crystal; system; method; remark; isotropic ¹⁷O hyperfine constant A_iso [MHz]; A_dip(¹⁷O) (A∥ = A_iso + 2A_dip) [MHz]
low quartz (silicon(IV) oxide); oxygen divacancy (V_O–V_O), charge -1, spin 1/2, about C2 symmetry, nucleus: O with 2 Si at 1.61 to 1.67 Å, 3.61 Å from the atom with the most spin, mean of 2 alike; r²SCAN on HSE06 geometries; in a test radical the isotropic part was over 25% off the all-electron value; -3.98; -0.90
m-hafnium(IV) oxide; Ru replacing Hf (Ru_Hf), charge -1, spin 1/2, about C1 symmetry, nucleus: O with 3 Hf at 2.12 to 2.24 Å and 1 Ru at 2.18 Å, 2.18 Å from the atom with the most spin; r²SCAN on HSE06 geometries; in a test radical the isotropic part was over 25% off the all-electron value; -12.6; -4.35